Calculated properties

Formula & Symmetry & Case & Theory & Remark & Result \\
\hline
V_O near the Al$_2$O$_3$/GaN(0001) interface & - & 2.7 Å into the amorphous Al2O3 from interface 1, the Ga face, (0001), of GaN against Al2O3, total charge 0, reaction: the O vacancy + H2 → 2 H on its cations & HSE06 & one path at one site in one model; not checked against measurements & reverse barrier 1.69 eV \\
reaction Ti(N(CH3)2)2Cl2* + SiH3* → Ti(N(CH3)2)2Cl* + SiH3Cl* on Si-terminated C54-TiSi2(111) & - & - & r²SCAN+rVV10//rev-vdW-DF2 & the same calculation in rev-vdW-DF2 missed its lab check & transition-state energy relative to the separately adsorbed reactants 1.26 eV \\
amorphous Ga$_2$O$_3$ & - & O atom (bonded to 3 Ga; 3.87 Å from the defect) at interstitial H (charge +1; as a hydroxyl; nearest metals Ga at 2.4 Å, Ga at 2.5 Å, Ga at 2.6 Å, Ga at 2.7 Å and Ga at 3.2 Å) & HSE06 on r²SCAN geometries & such values missed their lab check; a learned potential made the glass & nuclear quadrupole coupling constant C_Q of ¹⁷O 5.32 MHz \\
Y$_4$PdGa$_{12}$ & Im-3m, #229 & structure optimized with r2SCAN & r²SCAN + spin-orbit coupling & - & product of bulk resistivity and electron mean free path, ρ₀λ, for constant mean free path 26.7 ×10⁻¹⁶ Ω m² \\